DFT results

B4 MgS, (112̄0) surface plane, thickness t = 14.1 Å by LDA -> conduction band minimum below the vacuum level 3.54 eV
ZnInNO in Pca21, (100) surface, 5.9 Å film by r²SCAN+D3(BJ)-ATM -> conduction band minimum below the vacuum level 4.28 eV
CrSCl in Pmmn, no. 59, isolated sheet, number of layers: 2 by rVV10 -> conduction band minimum below the vacuum level 5.80 eV
HgPH₃ in P2₁/m, no. 11, isolated sheet, 1L nanosheet by vdW-DF-cx -> conduction band minimum below the vacuum level 2.83 eV
InAlCl₆, isolated sheet by HSE06 -> conduction band minimum below the vacuum level 3.55 eV
Ge₂Si₃ in C2/c, no. 15, (100) surface plane, H-capped slab of thickness 8.7 Å by LDA -> conduction band minimum below the vacuum level 3.52 eV
Pb6Se5Te in C2/m, (010) surface, 19.6 Å film by r2SCAN -> conduction band minimum below the vacuum level 4.02 eV
InGa₃Se₃S, isolated sheet by PBEsol -> conduction band minimum below the vacuum level 4.04 eV
YFBr₂ in P6₃/mmc, no. 194, isolated sheet, number of layers: 2 by LDA -> conduction band minimum below the vacuum level 3.90 eV
Cs2AgGaCl6 in Fm-3m, (110) surface, 7.2 Å film by LDA -> conduction band minimum below the vacuum level 4.74 eV
CaGaI3 in C2/m, (110) surface, 12.9 Å film by HSE06 -> conduction band minimum below the vacuum level 2.45 eV
scheelite-type GdVO₄, (001) surface plane, thickness t = 5.6 Å by HSE06 -> conduction band minimum below the vacuum level 3.51 eV